{"formula": "Zn2NCl", "sg": "Ima2", "xc": "r2SCAN+rVV10", "E_f [eV atom⁻¹]": -0.63}
{"formula": "Ca2Ga2O2Se3", "sg": "P-3m1", "xc": "HSE06", "theoretical E_g [eV]": 0.64}
{"formula": "anticotunnite Li2S", "xc": "LDA", "TD-DFT optical penetration depth δ_p at λ = 30.4 nm [nm]": 648.4, "TD-DFT optical penetration depth δ_p at λ = 58.4 nm [nm]": 31.9, "30.4 nm reflectivity calculated with time-dependent DFT [%]": 0.09, "58.4 nm reflectivity calculated with time-dependent DFT [%]": 4.1, "attenuation length at λ = 30.4 nm normalized to its value at λ = 58.4 nm": 20.3}
{"formula": "Rb6Ca5In4Cl20", "sg": "P1", "xc": "HSE06", "theoretical lowest direct bandgap [eV]": 4.32}
{"formula": "NiCoO2", "sg": "R-3m", "xc": "a learned potential, harmonic, on a structure that the potential relaxed and DFT didn't", "lowest Γ-point optical phonon frequency from a machine-learned potential (negative if imaginary) [cm-1]": 193, "highest zone-centre mode wavenumber from an ML force field neglecting LO/TO splitting [cm-1]": 557, "lowest cell-doubling zone-boundary phonon frequency (MLIP, imaginary modes shown as negative) [cm-1]": 113, "MLIP minimum phonon frequency ω_min (negative if imaginary, otherwise 0) [cm-1]": 0, "maximum phonon frequency (machine-learning potential) [cm-1]": 566, "MLIP-predicted mean phonon wavenumber [cm-1]": 309}
{"formula": "Ir2TaGa", "sg": "I4/mmm", "xc": "r²SCAN", "magnetic moment [μ_B/atom]": 0.00}
{"formula": "Sb(SO4)F", "sg": "P21/m", "xc": "r2SCAN+rVV10", "magnetic moment [μ_B/atom]": 0.00}
{"formula": "SrRh2Ga2", "sg": "I4/mmm", "xc": "r²SCAN", "V/N [Å³ per atom]": 19.2}
{"formula": "Li2HgGeSe4", "sg": "I-42m", "xc": "r2SCAN with spin-orbit coupling", "Δ_SO (r2SCAN+SOC) [eV]": 0.355, "r2SCAN spin splitting at the valence band maximum [meV]": 4, "valence-band-edge Rashba constant calculated with r²SCAN [eV Å]": 0.24, "conduction-band-edge spin splitting calculated with r²SCAN [meV]": 0.000, "CBM Rashba splitting parameter calculated with r²SCAN [eV Å]": 0.01}
{"formula": "LuBi2O4Br", "sg": "P4/mmm", "case": "start: r²SCAN", "xc": "G₀W₀@r2SCAN", "smallest direct energy gap from single-shot GW with r²SCAN orbitals and eigenvalues [eV]": 3.13, "difference between the direct and fundamental band gaps (G0W0 from r2SCAN) [eV]": 0.33}
{"formula": "In2ZrCl6", "sg": "Fm-3m", "case": "gap: HSE06, wavelength: 589, thickness: 500", "xc": "r2SCAN+rVV10", "theoretical E_P at the smallest direct gap [eV]": 0.00}
{"formula": "Ca2ZnMoN4", "sg": "I-4", "xc": "r2SCAN with independent particles and HSE06's gap", "independent-particle electronic dielectric constant": 5.78, "constringence": 14.6, "variation of the optical absorption onset with polarisation [eV]": 0.04, "theoretical maximum solar cell efficiency for a film 500 nm thick [%]": 0.3, "α(589 nm) [per μm]": 0.00}